Computed values

Within r2SCAN, lattice diffusion of W in fcc Ir (remark: this method missed its lab check) is found to have an activation energy for migration of the W–vacancy pair on Ir sites of 3.29 eV.